Computed values

When Y4MnFe3O12 (yttrium manganese iron oxide) (P2_1/c) is calculated with DFT (r2SCAN), the calculated energy band gap is 0.30 eV.

When CoAlB (cobalt aluminum boride) (I-4m2) is calculated with DFT (r2SCAN), the largest local moment is 0.71 μ_B, the volume magnetization μ_0M is 0.00 T, the abs(P(E_F)) is 0.00 % and the min(E_non-FM) − E_FM is -11 meV per magnetic atom.

We ran DFT (r2SCAN) on Nb3N2 (niobium nitride) (R-3c) and found that its crystallographic density D_x is 8.20 g/cc, its energy above the lowest-energy combination of other phases is 34 meV atom⁻¹, its cohesive energy per atom is 6.91 eV atom⁻¹ and its electronic density of states at the Fermi level N(E_F) is 0.51 per eV per atom.

We ran DFT (r2SCAN) on Li4Ba2Fe2Al2As5P (Pmm2) and found that its average volume per atom is 20.1 A^3/atom.

We ran DFT (r2SCAN) on the (11-23) surface of Ni3PdP2 (P-62m) (no spin) and found that its E_surf is 1.07 J m⁻².

When Mo3CrRh11Pt (Pmm2) is calculated with DFT (r2SCAN), the rigidity modulus is 132 GPa and the E-modulus is 341 GPa.

When MgCoS2 (magnesium cobalt sulfide) (Cm) is calculated with r2SCAN+rVV10, the net spin moment is 0.00 μ_B/atom.

We ran r2SCAN+rVV10 on LaY2P3 (lanthanum yttrium phosphide) (P6_3/mmc) and found that its calculated energy band gap is 0.00 eV.

When Ag2InAs (P63/mmc) is calculated with r2SCAN+rVV10, the net spin moment is 0.00 μ_B/atom.

We ran DFT (r2SCAN) on W4CrFePtCu (P-1) (remark: the magnetic order is undecided) and found that its largest local moment is 3.13 μ_B, its volume magnetization μ_0M is 0.00 T, its abs(P(E_F)) is 0.00 % and its min(E_non-FM) − E_FM is -112 meV per magnetic atom.

When Nb2V10Au3Hg intermetallic (Pmmm) (u: 4.5, double counting: fixed, bands: r2scan, kelvin: 600) is calculated with r2SCAN+DMFT at 600 K with U = 4.5 eV and a fixed double counting, paramagnetic, the DMFT spectral gap in the paramagnetic state is 0.0 eV, the maximum single-axis long-lived local moment of the paramagnetic phase from DMFT is 0.59 μ_B and the maximum instantaneous local moment along a single axis (DMFT) is 1.99 μ_B.

When SrZrAs2 (strontium zirconium arsenide) (R-3m) is calculated with DFT (r2SCAN), the average volume per atom is 25.0 A^3/atom.